DFT results

| Crystal | Space group | System | Method | Result |
|---|---|---|---|---|
| (10-14) NiCl2 surface | - | top Ni atom (originally bonded to 5 Cl) carrying 2 HCOO (the surface has 2 Cl fewer), periodic surface cell, 1.44 nm² in area | r²SCAN+rVV10 | Bader charge of the Ni atom 1.22 e; total Bader charge of the ligands -1.34 e; outward displacement of the Ni atom 0.29 Å; length of the Ni atom's shortest bond to the surface 2.28 Å; number of the Ni atom's remaining bonds to the surface 3 |
| zinc-blende ZnSe | F-43m | Ni on Zn's site | r²SCAN | Bader charge of the Ni atom (defect charge +1) 0.73 e; Bader charge of the Ni atom (defect charge 0) 0.72 e; Bader charge of the Ni atom (defect charge -1) 0.44 e |
| zinc-blende CdS | F-43m | Ni on Cd's site | r²SCAN | Bader charge of the Ni atom (defect charge +1) 0.91 e; Bader charge of the Ni atom (defect charge 0) 0.89 e |